Task: estimate the r²SCAN+rVV10 result for the etch reaction LiF(s) + 2 CO(g) → LiF(CO)2(g) of crystalline LiF (space group Fm-3m).
Answer: overall energy of reaction per atom etched 2.26 eV

Task: estimate the rev-vdW-DF2 result for the reaction CH2CH* + O* → C2H2* + OH* on Rh(111) (remark: this method missed its lab check; a lower path, on which other bonds change too, may exist).
Answer: activation energy relative to the separately adsorbed reactants 1.15 eV

Q: What does LC-ωPBE-D3(BJ)/SMD//B3LYP-D4 give for HF-mediated Si–N bond scission in aqueous solution at a SiF-NH vertex of the Si4(NH)6 cage (silicon nitride cluster model, H on the other vertices) (with 3 extra explicit water molecules and 1 M etchant, via an associative route other than the lowest route identified) (remark: this method missed its lab check; ωB97M-V's Si-N barriers are far below those from measured etch rates)?
A: The Δ‡G at 25 °C (greatest increase from the reactants or any preceding local minimum) is 41.2 kJ/mol.

Q: What does a collision-limit estimate on ωB97M(2)//PBE0-D3(BJ) give for the gas-phase reaction SiCl3(acac) → SiCl2(acac) + Cl (acac: acetylacetonato) (remark: not checked against measurements)?
A: The log10 of an upper bound on the high-pressure rate constant in s⁻¹ at 200 °C is -14.6, the log10 of an upper bound on the high-pressure rate constant in s⁻¹ at 300 °C is -9.1 and the log10 of an upper bound on the high-pressure rate constant in s⁻¹ at 400 °C is -5.2.

Q: What does optB88-vdW//rev-vdW-DF2 give for CH3C(CH)NH adsorbed on the Si-terminated CoSi2(111) surface (remark: the same calculation in rev-vdW-DF2 missed its lab check)?
A: The formation energy taking CH4(g), NH3(g) and H2(g) as reference states is 2.08 eV.

Task: estimate the r²SCAN+rVV10 result for Pca2₁ HfO2 with 12.5% Ti on the cation sites (biaxially strained (+2%) (001) film, one Hf28Ti4O64 special quasi-random supercell, monodomain state, direction 1 the long axis and direction 3 the polar axis, with P measured from fluorite) (remark: not checked against measurements).
Answer: C44 84 GPa, C55 42 GPa and C66 99 GPa

Task: estimate the r²SCAN result for a vacancy on the Ge sublattice neighboring a F interstitial in zinc-blende Si0.5Ge0.5 (ordered compound, not a random alloy, M_tot(q = -1) = 2 μB, M_tot(q = -2) = 1 μB) (remark: the spin is unsure; one charge would lose its carrier to a band; such barriers missed their lab check, and real ones can be far lower).
Answer: classical electron-capture energy barrier from the crossing of the configuration-coordinate curves, initial charge -1 0.06 eV

Task: estimate the r²SCAN+rVV10 result for wurtzite Al0.75Sc0.25N with Ca on 2.08% of the cation sites and Zr on 2.08% of the cation sites (stress-free, one quasi-random Al34Sc12ZrCaN48 cell).
Answer: mean basal-plane Born effective charge of Al (⊥ c) 2.62 e, average cc component of the Born effective charge tensor of Al 2.72 e, mean basal-plane Born effective charge of Sc (⊥ c) 3.00 e, average cc component of the Born effective charge tensor of Sc 3.28 e, mean basal-plane Born effective charge of Ca (⊥ c) 2.17 e and average cc component of the Born effective charge tensor of Ca 2.17 e